Calculated properties

## ZrTi2Nb (Pmma)
r²SCAN results
ρλ along the worst axis: 22.9 ×10⁻¹⁶ Ω m²

## UPt2Si2 (P4/nmm, No. 129)
r²SCAN results
ρλ along the worst axis: 32.0 ×10⁻¹⁶ Ω m²

## Ti5CoGa4 (P4/mmm)
r²SCAN results
ρλ along the worst axis: 55.9 ×10⁻¹⁶ Ω m²

## Nb2Zn2Al (Cmmm, No. 65)
r²SCAN results
ρλ along the worst axis: 16.9 ×10⁻¹⁶ Ω m²

## YMg11Au (C2/m, No. 12)
r²SCAN results
ρλ along the worst axis: 21.0 ×10⁻¹⁶ Ω m²

## MgNb2Rh3 (P4/mmm, No. 123)
r²SCAN results
ρλ along the worst axis: 11.2 ×10⁻¹⁶ Ω m²

## Y4PTe3 (Cmmm)
r²SCAN+rVV10 results
ρλ along the worst axis: 41.1 ×10⁻¹⁶ Ω m²

## V12AuSi3 (Pmmm, No. 47)
r²SCAN results
ρλ along the worst axis: 21.8 ×10⁻¹⁶ Ω m²

## Sr2Rh5Ga4 (Fmmm, No. 69)
r²SCAN results
ρλ along the worst axis: 36.1 ×10⁻¹⁶ Ω m²

## TaTe4 (P4/mcc, No. 124)
r²SCAN+rVV10 results
ρλ along the worst axis: 70.7 ×10⁻¹⁶ Ω m²

## La6Ge2BiTe3 (C2/m)
r²SCAN+rVV10 results
ρλ along the worst axis: 60.4 ×10⁻¹⁶ Ω m²

## SrMnAl11 (C2/m)
r²SCAN results
ρλ along the worst axis: 35.0 ×10⁻¹⁶ Ω m²

## Y3Ir8B6 (Fmmm, No. 69)
r²SCAN results
ρλ along the worst axis: 128 ×10⁻¹⁶ Ω m²

## Tl3Cr2SbSe6 (C2/m, No. 12)
r²SCAN+rVV10 results
ρλ along the worst axis: 479 ×10⁻¹⁶ Ω m²
transport spin polarization: 100 %

## Co4Al5Si (C2/m, No. 12)
r²SCAN results
ρλ along the worst axis: 16.7 ×10⁻¹⁶ Ω m²

## HfZrP2 (P63mc)
r²SCAN results
ρλ along the worst axis: 39.6 ×10⁻¹⁶ Ω m²

## MgPd6In (I4mm, No. 107)
r²SCAN results
ρλ along the worst axis: 22.2 ×10⁻¹⁶ Ω m²

## ScCu6Al6 (Immm, No. 71)
r²SCAN results
ρλ along the worst axis: 18.0 ×10⁻¹⁶ Ω m²

## MnRuGe (P-62m, No. 189)
r²SCAN results
ρλ along the worst axis: 35.1 ×10⁻¹⁶ Ω m²
transport spin polarization: 31 %

## ZrPd5P (P4/mmm)
r²SCAN results
ρλ along the worst axis: 34.3 ×10⁻¹⁶ Ω m²

## La6As2PSe3 (C2/m)
r²SCAN+rVV10 results
ρλ along the worst axis: 24.0 ×10⁻¹⁶ Ω m²

## PtAu5 (Cmmm, No. 65)
r²SCAN results
ρλ along the worst axis: 10.4 ×10⁻¹⁶ Ω m²

## Ba3PaTi2O9 (P-3m1)
r²SCAN results
ρλ along the worst axis: 233 ×10⁻¹⁶ Ω m²
transport spin polarization: 100 %

## YCu2Ge2 (P4/nmm, No. 129)
r²SCAN results
ρλ along the worst axis: 17.1 ×10⁻¹⁶ Ω m²

## Y2Ag2In (P4/mbm)
r²SCAN results
ρλ along the worst axis: 20.1 ×10⁻¹⁶ Ω m²

## TaMn5Al4 (P4/mmm, No. 123)
r²SCAN results
ρλ along the worst axis: 41.6 ×10⁻¹⁶ Ω m²

## InTe3 (Cmcm, No. 63)
r²SCAN+rVV10 results
ρλ along the worst axis: 85.0 ×10⁻¹⁶ Ω m²

## Sr2Zn3SnGe4 (P-4m2, No. 115)
r²SCAN results
ρλ along the worst axis: 869 ×10⁻¹⁶ Ω m²

## SrNi5Zn7 (Imm2)
r²SCAN results
ρλ along the worst axis: 31.0 ×10⁻¹⁶ Ω m²

## AgZn2Ga (Imm2)
r²SCAN results
ρλ along the worst axis: 11.2 ×10⁻¹⁶ Ω m²

## Rh4InGa3 (I4/mmm)
r²SCAN results
ρλ along the worst axis: 18.0 ×10⁻¹⁶ Ω m²

## La2Au2Ga3 (C2/m, No. 12)
r²SCAN results
ρλ along the worst axis: 19.2 ×10⁻¹⁶ Ω m²